When Ga2O3 (monoclinic, C2/m) is measured, the formation enthalpy is -1089.1 kJ/mol (298 K). MS2 predicts that Ga2O3 (#160) (remark: doubtful: it includes the strain energy of another functional's geometry) has an E_f of -1.77 eV atom⁻¹.
DFT-LDA predicts that Na2ZnGe (#63) (remark: doubtful) has a mean density of states in a window of roughly ±0.2 eV centred on E_F of 0.088 states/eV per atom.
PBE+U predicts that Rb3CrV2O8 (#164) has a volume per atom of 16.6 Å³/atom.
GLLB-SC gives ordered Sn0.125Ge0.875Se (#8) (under biaxial strain of +1.6% in the (001) plane) a directionally averaged hole effective mass (harmonic mean) of 1.470 m₀.